PBEsol gives Pd₄Nb₅P₄ [I4/m, #87] a crystallographic density Dx of 8.82 g/cm³, a ΔE vs. competing phases of -1 meV/atom and a DOS(EF) of 0.45 per eV per atom.
r2SCAN predicts that Ca₃BN₃ [P4/mmm, #123] (remark: without LO-TO splitting) has an ω_max(Γ) of 1723 cm-1.
r2SCAN predicts that Pd₂PrSi₂ [I4/mmm, #139] has a cell volume per atom of 17.9 A^3/atom.
r2SCAN+rVV10 predicts that ordered Sn₀.₅Ge₀.₅C [I4̄2d, #122] (non-spin-polarized) has a cell volume per atom of 13.8 A^3/atom.
r2SCAN predicts that CuSm₂CsSe₄ [Cmcm, #63] (remark: 4f moments left out) has a total magnetic moment per atom of 0.00 μB per atom.
r2SCAN+rVV10 predicts that Zn3BeTe4 [P-43m] has a static dielectric constant for point-charge screening of 9.8.
HSEsol gives In₁₅ScTe₈Se₁₆ [Cm, #8] a computed band gap Eg of 2.22 eV.
r2SCAN+rVV10 predicts that PtNi₇Si₈(11̄0) [P1̄, #2] (non-spin-polarized) has a work function of 4.58 eV.
r2SCAN predicts that Ga₂Nb₃ [P4/mbm, #127] has a total magnetic moment per atom of 0.00 μB per atom.
r2SCAN predicts that Ba2Nb2O7 [C2/m] has a bulk modulus B of 51 GPa.
r2SCAN predicts that Nd₂CaTe₄(110) [I4̄2d, #122] has an adsorption energy of the undissociated H₂ molecule with the r²SCAN meta-GGA of -0.14 eV.
r2SCAN predicts that Mo₃KSe₃ [P6₃/m, #176] has a G-modulus of 20 GPa and a tensile modulus of 51 GPa.